Calculations on beta-GaAlO$_{3}$ with r2SCAN yield a density of 4.89 g cm⁻³ and a cohesive energy of 5.69 eV atom⁻¹.
Calculations on MnFe$_{6}$(PO$_{4}$)$_{8}$ (P1) with r2SCAN+U yield a density of 3.51 g cm⁻³.
Experimentally, SiO2 (phase not stated) has a density of 2.65 g/cm³ (crystalline) and a cohesive energy of 1861.3 kJ/mol (atomization enthalpy from thermochemical formation enthalpies). Calculations on silica (SiO$_{2}$) (C2/m) (treated as non-magnetic) with r2SCAN yield a density of 2.10 g cm⁻³ and a cohesive energy of 6.43 eV atom⁻¹.
Calculations on ZnNiO$_{2}$ (C2/m) with r2SCAN+U yield a density of 6.85 g cm⁻³ and a ΔE vs. competing phases of 60 meV per atom.
With r2SCAN, we obtain for V4MnNiIrSn (P-3m1) a density of 9.24 g cm⁻³, a ΔE vs. competing phases of 53 meV per atom, a cohesive energy of 4.96 eV atom⁻¹ and a N(E$_{F}$) of 0.39 per eV per atom.
With r2SCAN, we obtain for MgFeC$_{2}$ (P6$_{3}$/mmc) a density of 4.20 g cm⁻³, a cohesive energy of 5.13 eV atom⁻¹ and a N(E$_{F}$) of 0.317 per eV per atom.
Calculations on ordered Sc$_{0.2}$Ga$_{0.8}$N (Pmn2$_{1}$) (treated as non-magnetic) with r2SCAN yield a density of 5.68 g cm⁻³ and a cohesive energy of 4.85 eV atom⁻¹.
Calculations on Zn$_{2}$ZrTiTe$_{6}$ (P$\bar{3}$m1) with r2SCAN+rVV10 yield a density of 5.86 g cm⁻³, a ΔE vs. competing phases of 128 meV per atom, a cohesive energy of 3.58 eV atom⁻¹ and a N(E$_{F}$) of 0.35 per eV per atom.
Calculations on Ti$_{4}$CoNi (F$\bar{4}$3m) with r2SCAN yield a density of 5.83 g cm⁻³, a ΔE vs. competing phases of 21 meV per atom, a cohesive energy of 4.94 eV atom⁻¹ and a N(E$_{F}$) of 0.86 per eV per atom.
Calculations on KSnSb (P6$_{3}$mc) with r2SCAN yield a density of 4.21 g cm⁻³ and a ΔE vs. competing phases of -43 meV per atom.
With r2SCAN, we obtain for Mn$_{6}$Ni$_{5}$Cu$_{25}$ (P4/mmm) a density of 8.70 g cm⁻³, a ΔE vs. competing phases of 36 meV per atom, a cohesive energy of 3.94 eV atom⁻¹ and a N(E$_{F}$) of 0.40 per eV per atom.
With PBEsol, we obtain for Ba2CoCu2N2 (Cmce) a density of 6.03 g cm⁻³, a ΔE vs. competing phases of 124 meV per atom and a N(E$_{F}$) of 0.48 per eV per atom.
Calculations on CaZn3S4 (P63/mmc) with r2SCAN yield a density of 4.25 g cm⁻³, a ΔE vs. competing phases of 307 meV per atom and a cohesive energy of 3.33 eV atom⁻¹.
Calculations on ordered In$_{0.5}$Al$_{1.5}$O$_{3}$ (C2/c) with r2SCAN+rVV10 yield a density of 4.66 g cm⁻³, a ΔE vs. competing phases of 45 meV per atom and a cohesive energy of 6.06 eV atom⁻¹.
Calculations on IrSbTe$_{4}$ (P6$_{3}$/mmc) with r2SCAN+rVV10 yield a density of 7.45 g cm⁻³, a ΔE vs. competing phases of 219 meV per atom, a cohesive energy of 3.43 eV atom⁻¹ and a N(E$_{F}$) of 0.73 per eV per atom.
With r2SCAN+rVV10, we obtain for Ti$_{2}$SnO$_{5}$ (P$\bar{1}$) a density of 4.62 g cm⁻³ and a cohesive energy of 6.30 eV atom⁻¹.
Calculations on Mg$_{2}$(CH$_{2}$O$_{2}$N)(BO$_{3}$) (P2$_{1}$) with r2SCAN+rVV10 yield a density of 1.80 g cm⁻³, a ΔE vs. competing phases of 78 meV per atom and a cohesive energy of 5.37 eV atom⁻¹.
With r2SCAN, we obtain for MgSc$_{2}$O$_{4}$ (Pbam) a density of 4.02 g cm⁻³, a ΔE vs. competing phases of 129 meV per atom and a cohesive energy of 6.49 eV atom⁻¹.
Calculations on Co$_{2}$Hf$_{2}$NbN$_{5}$ (P1) with r2SCAN yield a density of 9.75 g cm⁻³, a ΔE vs. competing phases of 71 meV per atom and a cohesive energy of 6.35 eV atom⁻¹.
As measured, AlN (hexagonal, P63mc) has a density of 3.26 g/cm³ (theoretical). As measured, AlN (wurtzite, P63mc) has a cohesive energy of 5.83 eV per atom. With r2SCAN, we obtain for aluminum nitride (AlN) (P4$_{2}$/mnm) a density of 3.14 g cm⁻³, a ΔE vs. competing phases of 33 meV per atom and a cohesive energy of 5.79 eV atom⁻¹.
Calculations on MgFe$_{4}$V$_{2}$O$_{12}$ (Cm) with r2SCAN+U yield a density of 3.92 g cm⁻³ and a ΔE vs. competing phases of 113 meV per atom.
Calculations on AlSi$_{6}$ (R$\bar{3}$m) with r2SCAN yield a density of 2.28 g cm⁻³, a ΔE vs. competing phases of 126 meV per atom, a cohesive energy of 4.39 eV atom⁻¹ and a N(E$_{F}$) of 0.21 per eV per atom.
Calculations on Co$_{2}$Al$_{3}$Si (P4/nmm) with r2SCAN yield a density of 4.43 g cm⁻³, a ΔE vs. competing phases of 205 meV per atom, a cohesive energy of 4.39 eV atom⁻¹ and a N(E$_{F}$) of 0.64 per eV per atom.
Calculations on Ca$_{3}$V$_{2}$O$_{7}$ (Cmc2$_{1}$) with r2SCAN+U yield a density of 4.00 g cm⁻³.